When ordered ZnGeP1.5Sb0.5 [C2, no. 5] (-2.4% uniaxial strain along [010]) is calculated with HSE06, the calculated band gap is 1.38 eV.
When Y2HfNiCu2Al3 [Amm2, no. 38] is calculated with PBEsol, the bulk modulus B0 is 106 GPa.
We ran r²SCAN+D3(BJ) on rhombohedral Sb2Te3 (-0.8% uniaxial strain along [1-100]) and found that its ΔE vs. the undeformed cell is 0.387 meV atom⁻¹ and its tension-positive uniaxial stress is -0.468 GPa.
When PtPd2 [P-3m1, no. 164] is calculated with r²SCAN+rVV10, the volume is 14.9 A^3/atom.
We ran MACE-MPA-0 (machine-learned potential) on LuCo2Ge2 [I4/mmm, no. 139] (+3% uniaxial strain along [001], other dimensions held) and found that its ΔE vs. the undeformed cell is 8.197 meV atom⁻¹ and its tension-positive uniaxial stress is 5.165 GPa.
We ran r2SCAN on AuIn2 [Fm-3m] and found that its unit-cell edge length a is 6.575 Å, its volumetric mass density is 9.967 g/cm³ and its mean NN distance is 2.847 Å. Experimentally, it has a = 6.5 Å (C1 (fluorite or antifluorite type)) and a density of 10.3 g/cm³.
When ordered SiSe1.5S0.5 [Fmm2, no. 42] is calculated with RPA@r²SCAN (remark: doubtful: it includes the strain energy of another functional's geometry), the formation enthalpy is 0.21 eV/atom.
We ran PBEsol on CrGa4 [Im-3m] (remark: doubtful) and found that its electronic density of states near the Fermi level (within about 0.4 eV) is 0.207 states/eV per atom.